Computed values

We ran r2SCAN on Nb8Ta4Hf2Sc [I4/mmm] and found that its ΔE_f is 0.03 eV/atom.

We ran r²SCAN+U on Ti5Ge3O16 [P-4m2] and found that its incompressibility is 199 GPa.

We ran r2SCAN on Ni2Be2P [P3m1] and found that its ρ(300 K) is 8.5 μΩ-cm.

We ran r2SCAN on OsNiTa [Pnma] and found that its volume per atom is 14.1 Å^3/atom.

We ran r²SCANh on Ba15SrBi8Al8O48 [F-43m] and found that its ΔE_f is -2.44 eV/atom.

We ran Meep, on r²SCAN with the gap of HSE06 on InAg2BSe4 [I-4] and found that its wire-grid PER at 248 nm is 36.4 dB and its transmission of the wire grid at 248 nm is 42 %.

We ran r²SCAN, of the electrons alone, at long wavelengths on Rh3Ta3Sb4 [I-43d] and found that its birefringence is 0.000 and its refractive index n is 6.105.

When Ta4Ge3As5 [P-42m] is calculated with PBEsol, the incompressibility is 158 GPa.